Calculated properties

| formula | case | theory | remark | result |
|---|---|---|---|---|
| NH2 adsorbed on amorphous SiO2 with 2.1 OSiMe3 and 2.1 OH per nm² | coverage 0.69 per nm², intact | r2SCAN+rVV10 | distant slab atoms move, so it may depend on the cell's size; one small patch, and a learned potential made the glass; the surface is metastable, as it has a lower form; at best metastable, as a reacted form is lower in r2SCAN+rVV10 | adsorption-induced deformation energy of the surface 0.18 eV; deformation energy of the adsorbate 0.00 eV; interaction energy between the deformed adsorbate and the deformed surface -0.80 eV; E_c^nl contribution to E_ads -0.10 eV; change in zero-point vibrational energy on adsorption 0.10 eV; highest harmonic vibrational frequency of the adsorbate 3484 1/cm |
| adsorption structure of TiCl₄ on bare, non-hydroxylated m-HfO₂(001) | undissociated, 0.95 molecules/nm² | r2SCAN+rVV10 | the surface is metastable, as it has a lower form; at best metastable, as a reacted form is lower in r2SCAN+rVV10 | adsorption-induced deformation energy of the surface 1.88 eV; deformation energy of the adsorbate 2.17 eV; interaction energy between the deformed adsorbate and the deformed surface -7.06 eV; E_c^nl contribution to E_ads -0.64 eV; change in zero-point vibrational energy on adsorption 0.04 eV; highest harmonic vibrational frequency of the adsorbate 793 1/cm |
| atomic Cl adsorbed on Si(111), with one CH3 on each top Si atom | adsorbate surface density 0.87 × 10¹⁸ m⁻² | r2SCAN+rVV10 | the gap nearly closes, so it's sensitive to the cell and method | adsorption-induced deformation energy of the surface 0.04 eV; interaction energy between the deformed adsorbate and the deformed surface -1.09 eV; E_c^nl contribution to E_ads -0.07 eV; change in zero-point vibrational energy on adsorption 0.01 eV |
| H₂O₂ adsorbate on a hydroxylated α-Al₂O₃(0001) surface with a bridging OH coverage of 15.3 per nm² | undissociated, 0.73 molecules/nm² | r2SCAN+rVV10 | - | adsorption-induced deformation energy of the surface 0.07 eV; deformation energy of the adsorbate 0.06 eV; interaction energy between the deformed adsorbate and the deformed surface -0.94 eV; E_c^nl contribution to E_ads -0.13 eV; change in zero-point vibrational energy on adsorption 0.05 eV; highest harmonic vibrational frequency of the adsorbate 3756 1/cm |
| SiHCl₃ on the TiN(111) surface with a full monolayer of O substituting for the next N layer | undissociated, 1.08 molecules/nm² | r2SCAN+rVV10 | an idealized termination | adsorption-induced deformation energy of the surface 0.00 eV; deformation energy of the adsorbate 0.00 eV; interaction energy between the deformed adsorbate and the deformed surface -0.41 eV; E_c^nl contribution to E_ads -0.33 eV; change in zero-point vibrational energy on adsorption 0.01 eV; highest harmonic vibrational frequency of the adsorbate 2299 1/cm |